Simulation summary

| crystal | space group | system | method | remark | result |
|---|---|---|---|---|---|
| isolated slab with 8 metal-atom layers built from bulk P21/c Hf0.5Zr0.5O2 in the (110) orientation | - | alternating Hf and Zr planes, 1 HCl adsorbed per 38 Å² cell on each surface | LDA on r²SCAN+rVV10 geometries | not checked against measurements; sensitive to the arrangement of H | absolute electrostatic potential energy difference between the vacuum regions on either side of the slab 0.12 eV |
| clean β-Ga2O3(010) surface | - | F atom (in F5W; bonded to W; F-W 1.87 Å; one of 2 alike) of reacted WF6 (split into F5W (on Ga and O) and F (on Ga)), coverage = 0.73/nm2 | r²SCAN ΔSCF on r²SCAN+rVV10 geometries | not checked against measurements; the surface is metastable, as it has a lower form; other products may be lower | F 1s binding energy shift relative to F bonded to W in gas-phase WF6 -2.29 eV; F 1s CLS in the initial-state approximation, relative to F bonded to W in isolated WF6 molecules -0.84 eV; final-state component ΔE_final of the F 1s shift from F bonded to W in WF6 gas -1.45 eV |
| amorphous In-Ga oxide (In:Ga = 1:1) | - | O atom (bonded to 1 In and 2 Ga; 3.38 Å from the defect) at interstitial H (charge -1; as H on metal; nearest metals Ga at 1.8 Å, In at 2.1 Å, In at 2.3 Å, In at 3.0 Å and Ga at 3.3 Å) | r²SCAN | such values missed their lab check; a learned potential made the glass; usually not the lowest form at this charge | electric quadrupole coupling constant C_Q of the O-17 nucleus 3.14 MHz; EFG tensor asymmetry 0.59 |
| zinc-blende InP | - | Nb_In center, total magnetization (μB): 1 for q = +1, 2 for q = 0 | DD-r²SCAN | such values missed their lab check | vertical transition energy for radiative electron capture, initial charge state +1 0.71 eV; E_abs for electron photoemission to the conduction band from q = 0 (vertical) 1.00 eV; vertical luminescence energy for valence-band hole capture, initial defect charge 0 0.48 eV; vertical photoionization energy for hole emission from charge state +1 0.77 eV |
| reactant complex (RC) of the protolysis SnCl2(g) + H2O2(g) → Sn(OOH)Cl(g) + HCl(g) | - | singlet state | PW6B95-D3(BJ)//ωB97X-D3(BJ) | not checked against measurements | H_rel (298 K, separated reactants as zero) -62.9 kJ mol⁻¹ |
| Ni-Al compound Ni2Al3 | P-3m1, trigonal | (11-20) surface plane, D5_13-type, 1×1 relaxed slab, 16.0 Å thick, Ni+Al termination on both sides after cleaving across a 2.00 Å interlayer gap, Al site 0.05 Å beneath the outermost atom | r²SCAN | - | atomic displacement along the outward surface normal from the bulk-truncated position -0.01 angstrom; displacement parallel to the surface from the ideal bulk site 0.04 angstrom; Bader effective charge Q 1.41 e; closest Al-Ni contact 2.411 angstrom |
| amorphous In-Ga-Zn oxide (In:Ga:Zn = 4:1:1) | - | In atom (bonded to 5 O at 2.10 to 2.21 Å), defect-free, quenched sample 5 | HSE06 on r²SCAN geometries | such values missed their lab check, which had only other elements; a learned potential made the glass | ¹¹⁵In quadrupole coupling C_Q (eQV_zz/h) 176 MHz |
| zinc-blende CdTe | F-43m | Ag on Cd's site next to Na on Cd's site, charge 0, Cs symmetry, further mode above the host's phonon bands: the 2nd highest of 2, largest on a Cd with 3 Te as neighbours | r²SCAN | - | ν_harm 165 cm⁻¹ |
| zinc-blende GaP | F-43m | Te on P's site next to interstitial H, charge +1, spin 1/2, about Cs symmetry, nucleus: P with 4 Ga at 2.36 to 2.37 Å, 2.36 Å from the atom with the most spin, mean of 2 alike | PBEsol on HSE06 geometries | this charge is never the stable one | Voronoi spin population of the atom 0.039 electrons |
| a bilayer of ZrSSe (S-Zr-Se from the bottom) on PtSe2 in AbC CaB stacking | - | sites lettered from the bottom, anions in capitals, strained to a common lattice | rev-vdW-DF2 | not checked against measurements; sensitive to the choice of valence shells | bilayer energy minus that of the AbC AbC stacking sequence 92.63 meV per unit cell; vertical separation between the closest atomic planes of neighboring layers 3.559 angstrom |
| cluster of 5 Sb atoms on the bare ZrN(100) surface | - | most stable of the structures adsorbed flat | r²SCAN+rVV10 | the flat form isn't level | d_min(Sb-Sb) in the cluster 2.83 angstrom; minimum distance to surface N atoms 2.18 angstrom; cluster net charge from Bader analysis -1.98 e; μ_spin(cluster), Hirshfeld 0.0 μB; cluster adhesion energy referenced to the unrelaxed gas-phase cluster in its supported shape (positive means bound) 9.44 eV |
| amorphous In-Ga-Zn-O (In:Ga:Zn = 1:4:1) | - | O atom (bonded to 1 In and 3 Ga; 3.50 Å from the defect) at interstitial H (charge -1; as a hydroxyl; nearest metals Ga at 2.5 Å, Ga at 2.5 Å, Ga at 2.7 Å, Ga at 2.9 Å and Zn at 2.9 Å) | LAK on r²SCAN geometries | such values missed their lab check; a learned potential made the glass; metals trap two of the electrons, and in HSE06 such forms are almost never as stable as charge +1; includes a lasting rearrangement of the glass | electric quadrupole coupling constant C_Q of the O-17 nucleus 3.48 MHz |
| interstitial oxygen near the interface between amorphous HfO2 and the underlying amorphous In3GaZn2O8 | - | at a depth of 5.1 Å in amorphous HfO2 from interface 1, bonded to 3 Hf + 1 O for q = +2 and to 3 Hf for q = -2 | HISS | one site in one model; includes a wider rearrangement of the stack; the defect moves or rebonds away from this site; the same calculation in HSE06 missed its lab check | (0/-2) charge transition level above the a-In3GaZn2O8 VBM 1.58 eV |
| bare Ta(110) | - | Si atom (in ClSi; bonded to Cl, and to 4 Ta of the surface) of reacted SiHCl3 (split into ClSi (on Ta), H (on Ta) and 2 × Cl (on Ta)), coverage 0.81 per nm² | RPBE ΔSCF on r²SCAN+rVV10 geometries | its lab check passed, but had no case like this; other products may be lower | binding energy of the Si 2p3/2 photoemission line (zero at the Fermi level, calibrated using one measured line) 98.98 eV |
| AlN | P63mc | interstitial Mg at the threading mixed (a+c) dislocation, Burgers vector 1/3⟨11-23⟩, line along [0001], glide plane (1-100), lowest core structure found, one defect per 10.0 Å of line | r²SCAN | this method missed its lab check in Si; the core shifts or is rebuilt, so it depends on the defects' spacing; may not be converged with the cell's size | segregation energy to the dislocation with EF at VBM + 0.9 eV, sign chosen so that positive means attraction 3.71 eV; segregation energy to the dislocation with EF at VBM + 3.58 eV, sign chosen so that positive means attraction 9.11 eV |
| monoclinic HfO2 | P21/c | Nb on Hf's site next to Sc on Hf's site, charge +1, spin 1/2, about C1 symmetry, nucleus: O with 2 Hf at 2.15 to 2.23 Å and 1 Sc at 2.19 Å, with the most spin | r²SCAN on HSE06 geometries | - | nuclear quadrupole coupling constant of ¹⁷O -11.7 MHz; Voronoi spin population of the atom 0.684 electrons |